Formula	Space group	Case	Functional	Remark	Result
methane (CH4)	C2/c	P = 8 GPa	GLLB-SC	-	computed band gap 12.53 eV
Ti2VZn	P4/mmm	-	MACE-MPA-0 (machine-learned potential)	-	energy of formation -0.09 eV/atom
La2AuZnSi2	P-6m2	-	r2SCAN	-	volume 23.2 Å³/atom
ordered SnS0.25Te0.75	C2/m	-	MS1	doubtful: it includes the strain energy of another functional's geometry	energy of formation -0.24 eV/atom
Cd3ZnSTe3	P3m1	-	r2SCAN	-	mean electron mass 0.12 m_e
BaPbBO3Br	P3	-	optB88-vdW	-	volume 22.3 Å³/atom
TiSi2C3	P3m1	-0.5% equibiaxial strain in (10-10)	PET-OMAD-S+D3(BJ) (machine-learned potential)	-	energy relative to the unstrained cell 0.682 meV/atom; mean in-plane stress, positive in tension -2.134 GPa
RbInF2Cl2	P4/mmm	-	PBEsol+D3(BJ)	-	computed band gap 3.24 eV